formula & case & functional & remark & E$_{B}$(Si 2p3/2) (adsorbate-free surface E$_{vac}$ = 0, calibrated to one experimental line) [eV] & Si 2p3/2 core-level shift with respect to the substrate line [eV] \\
\hline
Si(100)-(2×1) slab with one OH at the same end of every dimer in a row and one H at the opposite end & surface Si atom (bonded to O and 2 Si, and to O of the adsorbate; 1.4 Å below the adsorbate-free surface's top heavy atom) beside reacted acetylacetone (enol) (inserted into a surface Si-Si bond), areal coverage of 0.85 per square nanometer & PBEsol ΔSCF on r2SCAN+rVV10 geometries & other products may be lower & 105.33 & 1.62 \\